Simulation summary

Formula	Space group	System	Theory	Remark	Result
AgCo₂Ti₃	P4/mmm, tetragonal	-	r²SCAN	-	density of states within about 0.4 eV of the Fermi level 0.743 states/eV per atom; spin polarisation near the Fermi level 45.87 %; highest zone-centre vibration of the computed cell 305.2 cm⁻¹; largest spin moment on one atom 1.330 μB
zincblende MnN	-	-	BEEF-vdW	without LO-TO splitting	top optical phonon 498 cm⁻¹
ScLiK₂I₂Br₄	I4/m, tetragonal	biaxially strained by +1.5% in the (110) plane	GGA-PBEsol	-	energy relative to the unstrained cell 1.445 meV/atom; mean in-plane stress, positive in tension 0.483 GPa
HfTaNbC2	Imm2	-2% biaxial strain in the (001) plane	r²SCAN	-	lowest optical phonon at the zone centre (negative if imaginary) 127.8 cm⁻¹